First-principles data

According to G0W0@ωB97X-D3(BJ)//ωB97X-D3(BJ), gaseous Sn(NMe2)2 (name: bis(dimethylamido)tin) (remark: not checked against measurements) has an E_B of occupied level 14 (numbered from the HOMO, degenerate levels grouped) of 27.0 eV.
At the LAK on r2SCAN geometries level, a Ga atom (bonded to 4 O at 1.79 to 1.93 Å) (the lower in coupling of 2 such) in Ga2O3 with an amorphous structure (defect-free, quenched sample 6) (remark: such values missed their lab check; a learned potential made the glass) shows a ⁷¹Ga quadrupolar coupling constant C_Q of -30.2 MHz.
According to HISS + transition-state theory with r2SCAN prefactors, interstitial H in non-crystalline In-Ga oxide of metal ratio In:Ga = 1:1 (mean over sites) (remark: a learned potential made the glass; not checked against measurements; in r2SCAN it would probably ionise first at some sites) has a log10 k_hop(100 °C) in s⁻¹, minimum-E_a H migration between metal cations, defect charge -1 of 0.7.
At the harmonic transition-state theory on r2SCAN+rVV10//rev-vdW-DF2 level, the elementary step CCHC* → CHC* + C* over Rh(211) in the presence of 19.7 preadsorbed O* per nm² (1.07 nm² cell) (remark: the same calculation in rev-vdW-DF2 missed its lab check on clean surfaces' barriers; the surface itself rearranges; the energy of spin polarization is rev-vdW-DF2's; the layer rearranges into a higher form than its reference, and a lower one may exist; may include a further rebuilding of the surface; the slab's lower magnetic state isn't used) shows a log10 of the forward rate coefficient in s⁻¹ at 200 °C of -9.3, a log10 of the forward rate coefficient in s⁻¹ at 300 °C of -5.2 and a log10 of the forward rate coefficient in s⁻¹ at 400 °C of -2.4.
According to TASK, H interstitial close to the Si(001)/SiO2 interface (1.2 Å into the Si from interface 1, bonded to 2 Si at charge +1, bonded to 1 Si at charge -1) (remark: one site in one model; a metastable level in HSE06; the same calculation in HSE06 missed its lab check) has an E(+1/0) − E_V, with E_V of Si of 0.58 eV and an E(0/-1) − E_V, with E_V of Si of 0.45 eV.
At the HSE06 on r2SCAN geometries level, an O atom (bonded to 1 In, 1 Ga and 1 Zn; 3.77 Å from the defect) at interstitial H (charge -1; as H on metal; nearest metals Ga at 1.6 Å, Zn at 2.3 Å, Zn at 2.4 Å, Ga at 2.7 Å and Zn at 3.1 Å) in amorphous In-Ga-Zn-O (In:Ga:Zn = 1:3:2) (remark: such values missed their lab check; a learned potential made the glass; usually not the lowest form at this charge) shows an oxygen-17 quadrupolar coupling C_Q of 6.61 MHz.
According to harmonic transition-state theory on r2SCAN+rVV10//rev-vdW-DF2, the reaction Ru(dmpd)2* + O* → Ru(CH3C(CH2)CHC(CH2)CH2)(dmpd)* + OH* on Ru(10-15) precovered with 5.9 O per nm² (1.69 nm² cell, dmpd: 2,4-dimethylpentadienyl) (remark: the same calculation in rev-vdW-DF2 missed its lab check on clean surfaces' barriers; the layer rearranges into a higher form than its reference, and a lower one may exist; the search may have missed a lower arrangement of the layer; may be too fast, as any rise to the separated fragments isn't counted) has a log10(k_f/s⁻¹) at 200 °C, per site at unit coverages of -1.0, a log10(k_f/s⁻¹) at 300 °C, per site at unit coverages of 1.5 and a log10(k_f/s⁻¹) at 400 °C, per site at unit coverages of 3.2.
According to r2SCAN on r2SCAN+rVV10 geometries, an N atom (bonded to 2 C and Si, and to Ta of the surface; one of 2 alike) of intact adsorbed SiH(NMe2)3 on clean, distorted cubic TaN(100) surface (coverage 0.65 per nm²) (remark: the thin slab distorts; the surface is metastable, as it has a lower form) has an initial-state Bader charge of N (no core hole) of -1.38 e.
At the LAK with a full core hole on r2SCAN geometries level, an O atom (neighbours Ga at 1.88 Å (which has 4 O), Ga at 1.96 Å (5 O), Ga at 2.02 Å (5 O); 2.61 Å from the defect) at an O vacancy (charge +2; the missing O was bonded to 1 In and 2 Ga; nearest metals In at 1.8 Å, Ga at 2.2 Å, Ga at 2.5 Å, In at 3.2 Å and Ga at 3.5 Å) in amorphous In-Ga-Zn-O (In:Ga:Zn = 1:4:1) (1 eV broadening, energy scale calibrated to ZnO's measured peak) (remark: such values missed their lab check; a learned potential made the glass; includes a lasting rearrangement of the glass) shows an O K-edge onset energy (σ = 0.25 Mb) of 532.07 eV, an intensity-weighted mean energy of the O K-edge absorption (528–548 eV) of 538.40 eV, a X-ray absorption peak energy E_p (O K edge, 1st of 4 peaks) of 533.9 eV, a photon energy of O K-edge absorption peak 2 of 4 of 536.3 eV, a hν at O K-edge XAS peak 3 of 4 of 538.4 eV and an energy position of peak 4 of 4 in the O K-edge X-ray absorption near-edge structure of 541.3 eV.
According to HISS, self-trapped holes (a peroxide at charge +2) in amorphous In-Ga-Zn oxide (In:Ga:Zn = 2:3:1) (on atoms within a few Å of an O site at the top of the valence band, originally bonded to Ga at 1.90 Å, Zn at 1.96 Å, In at 2.09 Å, Fermi level at the conduction band minimum, against the perfect film) (remark: a learned potential made the glass; not checked against measurements, and a related check on crystals missed; one site in one model) has a defect formation energy E^f[X^q] for q = +2 of 4.15 eV.
At the LAK with a full core hole on r2SCAN geometries level, an O atom (neighbours In at 2.02 Å (which has 4 O), In at 2.08 Å (5 O), In at 2.32 Å (6 O), In at 2.44 Å (6 O); 2.48 Å from the defect) at an O vacancy (charge +2; the missing O was bonded to 3 In; nearest metals In at 2.3 Å, In at 2.3 Å, In at 2.4 Å, Zn at 3.1 Å and In at 3.6 Å) in amorphous In-Zn-O with In:Zn = 2:1 (remark: such values missed their lab check; a learned potential made the glass) shows an O K-edge XAS onset shift vs. the same atom in the defect-free structure of -1.45 eV and a shift of the intensity-weighted mean energy of the O K-edge absorption vs. the same atom with the defect absent of -0.38 eV.
According to HSE06-D3(BJ)//r2SCAN+rVV10, the etch reaction LaCl3(s) + 3 NH3(g) → La(NH2)3(g) + 3 HCl(g) of bulk LaCl3 (P63/m) (remark: only r2SCAN+rVV10 has a lab check's verdict) has an overall reaction energy per atom removed of 8.22 eV.
According to r2SCAN, an N atom (bonded to 6 Ti at 2.08 to 2.11 Å; 3.0 Å from the defect's centre; 2.1 Å into the electrode from the electrode's other outer plane) at O on N's site (4.2 Å into the electrode from the electrode's outer plane) in a stack of amorphous HfO2 sandwiched between TiN(001) electrodes (remark: one small model of the interface; the stack has a lower, rebuilt form) has a ground-state atoms-in-molecules (AIM) charge on N of -1.85 e.
According to r2SCAN+rVV10, the reaction Ga(C2H5)3(g) → Ga(C2H5)2* + C2H5* (dissociative adsorption; Ga(C2H5)2 goes to the As atom and C2H5 to the Ga atom) at two top atoms that face each other across a trough (bare Ga and bare As) on clean GaAs (110) facet (1.35 nm² cell) has a Bader charge on the reacting As atom in the transition state of -0.78 e and a Bader charge on the reacting C atom in the transition state of -0.50 e.
At the r2SCAN ΔSCF on r2SCAN+rVV10 geometries level, an O atom (in C2F3O2; bonded to C, and to Y of the surface) of the adsorbed product of the step OH* + CF3COOH → O2CCF3* + H2O on OH-terminated bixbyite Y2O3(111) with a bridging OH density of 3.1 nm⁻² (coverage 0.52 per nm²) (remark: its lab check passed, but had no case like this; the product may have lower forms; less sure, as electrons probably drifted into a level that the hole pulls down) shows an O 1s core ionization energy (relative to the vacuum level of the surface with no adsorbate, calibrated using one experimental peak) of 536.48 eV, an O 1s binding energy shift relative to the substrate peak of 3.59 eV and a final-state (screening) contribution to the O 1s binding energy shift from the substrate line of 1.27 eV.
According to r2SCAN molecular dynamics, the Te PKA in Sb2Te3 (tetradymite structure, bonded to 6 Sb, 140-atom cell at 0 K, at r2SCAN+rVV10's lattice, kicked along [0.61 -1 0.39 -0.08], 37° from pointing at a bonded neighbour, on a line that passes 1.6 Å from the Te atom 4.0 Å ahead) has a greatest distance of the primary recoil atom from its original site for an initial kinetic energy of 6.91 eV of 1.95 Å, a greatest distance of the primary recoil atom from its original site for an initial kinetic energy of 9.95 eV of 2.56 Å, a greatest distance of the primary recoil atom from its original site for an initial kinetic energy of 11.9 eV of 2.89 Å, a greatest distance of the primary recoil atom from its original site for an initial kinetic energy of 14.3 eV of 3.29 Å, a greatest distance of the primary recoil atom from its original site for an initial kinetic energy of 17.2 eV of 3.81 Å and a greatest distance of the primary recoil atom from its original site for an initial kinetic energy of 18.8 eV of 3.99 Å.
At the HSE06 on r2SCAN geometries level, an H atom (neighbours Ga at 1.70 Å (which has 4 O), In at 1.86 Å (5 O); nearest O at 2.41 and 2.48 Å; H at 1.90 Å) at an O vacancy holding two H (charge 0; as two H on metals; the missing O was bonded to 2 In, 1 Ga and 1 Zn; nearest metals Zn at 2.1 Å, In at 2.2 Å, Ga at 2.3 Å, In at 2.4 Å and In at 3.3 Å) in amorphous In-Ga-Zn-O (In:Ga:Zn = 1:2:1) (remark: such values missed their lab check, which had only other elements; a learned potential made the glass) shows a NQCC C_Q for ²H of 0.061 MHz and a η_Q of 0.51.
At the PBEsol (partly with r2SCAN force constants) + T-matrix level, the chromium interstitial in cubic diamond (C) (neutral) (remark: not checked against measurements; from a small supercell, whose images affect the defect strongly; rough, as a distortion around the defect is nearly unstable) shows a frequency of the lowest phonon-scattering resonance, sharp or broad, determined from scattering phase shifts of 3.9 THz.
According to HSE06, hafnium incorporated on the indium sublattice next to nitrogen incorporated on the oxygen sublattice in bixbyite In2O3 (in its lowest form at each charge) (remark: the pair may not be bound; not checked against measurements) has a relaxation volume ΔV_rel of the +1 charge state, Fermi energy at the valence band edge of 1.5 Å³ and a relaxation volume ΔV_rel of the +1 charge state, Fermi energy at the conduction band edge of 7.5 Å³.
At the PBE0-D3(BJ) level, the gas-phase reaction Al(iPr-amd)(CH3)2 → Al(CH3CH(CH2)NC(CH3)NCH(CH3)CH3)(CH3) + CH4 (iPr-amd: N,N'-diisopropylacetamidinate) (remark: the same calculation in ωB97M-V missed its lab check on main-group barriers) shows an activation entropy at 298 K and 1 bar (one step) of -13 J/(mol K).
According to r2SCAN, vacancy-assisted silver migration in Nb (Im-3m) (on Nb's site, paired with a vacancy of Nb) has a Bader charge on Ag at the saddle point of -0.81 e, a magnetic moment of Ag at the transition state of 0 Bohr magnetons, a V_rel (saddle point) of -7.5 Å³ and a minimum Ag-Nb distance at the transition state of 2.85 Å.
At the r2SCAN molecular dynamics level, the recoil ejection of TiF from the surface of pristine TiN(100) after an uptake of 11.2 F atoms nm⁻² (kick along the outward normal to the group TiF as a whole, which has 5 Ti-N bonds to the surface and whose Ti lies 1.76 Å below the highest atom, 0.71 nm² cell at 0 K) (remark: not checked against measurements) shows an estimated outward kinetic energy E_k retained by TiF after ejection by a recoil of 9.868 eV of 0.32 eV and an estimated outward kinetic energy E_k retained by TiF after ejection by a recoil of 11.96 eV of 2.74 eV.
According to DD-PBE0 on HSE06 geometries, Rh on Ge's site in rutile GeO2 (P42/mnm) (charge 0, spin 1/2, about D2h symmetry, nucleus: O with 2 Ge at 1.86 to 1.89 Å and 1 Rh at 1.95 Å, 1.95 Å from the atom with the most spin, mean of 4 alike) has an isotropic hyperfine interaction with the oxygen-17 nucleus of -3.18 MHz, an A_dip(¹⁷O) (A∥ = A_iso + 2A_dip) of -6.58 MHz, a ¹⁷O quadrupolar coupling constant C_Q of 8.21 MHz and an integrated spin magnetization in the atom's Voronoi volume of 0.030 electrons.
At the HSE06 ΔSCF on r2SCAN+rVV10 geometries level, a Si atom (in C3H9Si; bonded to 3 C, and to O of the surface) of reacted SiMe3F (split into C3H9Si (on O) and F (on Hf)) on clean m-HfO2(-111) (coverage 0.76 per nm²) (remark: not checked against measurements; other products may be lower) shows a core-level Si 2p3/2 binding-energy shift (relative to Si bonded to F and 3 C in gaseous SiMe3F) of -0.96 eV.
According to r2SCAN+rVV10, Co_2 on unpassivated Si(100) p(2×2) (buckled-dimer reconstruction) (remark: this method missed its lab check; reactions weren't searched for, so a lower one may exist) has an energy of the surface-bond-breaking configuration relative to the lowest-energy intact configuration of -1.98 eV.
At the r2SCAN+rVV10 level, SiF4 on OH/H-terminated Ge(100)-(2×1), one of each per dimer, with the OH groups all on one side of the dimer row (coverage 0.78 per nm², intact) (remark: not checked against measurements) shows an E_ads (negative for stable adsorption) of -0.69 eV.
At the ωB97X-D3(BJ) level, an intermediate in the gas-phase exchange of ligands between MoO2I2 and BCl3 to give MoO2ClI and BCl2I (singlet, with both the old and the new bonds) shows a B-I bond distance (bond that forms during the reaction) of 2.38 Å and a Mayer bond order (MBO) of the B–I bond created during the reaction of 0.67.
At the PBEsol on HSE06 geometries level, manganese incorporated on the magnesium sublattice in B1 MgO (charge +2, spin 3/2, about Oh symmetry, nucleus: O with 6 Mg at 2.09 to 2.12 Å, 3.62 Å from the atom with the most spin, mean of 8 alike) shows an isotropic hyperfine interaction with the oxygen-17 nucleus of -0.49 MHz, an A_dip(¹⁷O) (A∥ = A_iso + 2A_dip) of -0.29 MHz, a ¹⁷O quadrupolar coupling constant C_Q of -0.03 MHz and an integrated spin magnetization in the atom's Voronoi volume of 0.003 electrons.
At the r2SCAN level, tantalum incorporated on the tin sublattice next to zinc incorporated on the tin sublattice in rutile SnO2 (P42/mnm) (in its lowest form at each charge) (remark: not checked against measurements) shows an algebraically smallest eigenvalue of P_ij, the elastic dipole tensor, in the -1 charge state with E_F at the valence-band edge (positive if the crystal expands) of -3.4 eV, a second-largest principal value of the elastic dipole tensor P_ij at q = -1 with the Fermi level at the valence band edge (positive sign for expansion) of -2.3 eV and a highest elastic dipole principal value for the defect with charge -1, Fermi level at the top of the valence band (expansion positive) of 1.3 eV.
At the r2SCAN level, an O atom (bonded to 4 In; 3.93 Å from the defect) at interstitial H (charge -1; as H on metal; nearest metals In at 1.7 Å, In at 2.0 Å, In at 3.0 Å, In at 3.3 Å and In at 3.4 Å) in amorphous In-Ga-O with In:Ga = 3:1 (remark: such values missed their lab check; a learned potential made the glass; usually not the lowest form at this charge) shows an oxygen-17 quadrupolar coupling C_Q of -3.07 MHz and a η_Q of 0.41.
According to optB88-vdW//rev-vdW-DF2, Al(CH3)F2 adsorbed on Pt(111) (remark: the same calculation in rev-vdW-DF2 missed its lab check; a bond is so stretched that an adsorbate may be little more than its pieces) has an adsorption energy (negative values indicate binding) of -1.78 eV and a reaction energy to form it from solid aluminum and gaseous CH4, HF and H2 of -4.12 eV.
At the HSE06 level, C on N's site next to interstitial H in beta-Si3N4 (P63/m) (on the N site with 3 Si neighbours at a mean 1.73 Å, net spin 0 μB at charge +2 and 1 μB at charge +1, in a metastable form at charge +1) (remark: a lower electronic state was found; one charge is never the lowest (negative U); the pair isn't bound at some charges; one vibration describes it poorly; such values missed their lab check) shows a S (q = +2, from the q = +1 geometry) of 18, an effective vibrational quantum ħΩ at charge +2 along the generalized coordinate Q between charge states +2 and +1 of 72 meV, a S (q = +1, from the q = +2 geometry) of 69, an effective vibrational quantum ħΩ at charge +1 along the generalized coordinate Q between charge states +2 and +1 of 46 meV and an emission FWHM at 0 K for electron capture in charge state +2 of 0.75 eV.